* α-cristobalite SiO2(101) with 4.9 single silanols per nm², O atom (in Cl3HOV; bonded to H and V; donating an H bond to O) of the adsorbed product of the step O-H* + VOCl3 → O-VCl3(OH)*, coverage 0.61 per nm²: r²SCAN+rVV10 (remark: the product may have lower forms) bond length O-H 1.03 Å, bond length O-V 1.68 Å, hydrogen-bond length from H to its acceptor (donated to O) 1.51 Å, height above the adsorbate-free surface's top heavy atom 1.4 Å